Computed values

1. WV2SiC4 [P3m1]: mBEEF density of states within about 0.2 eV of the Fermi level 0.510 states/eV per atom